Calculated properties

CrGeOS (space group P1, #1) | r2SCAN | largest sphere-integrated spin magnetic moment 2.90 Bohr magnetons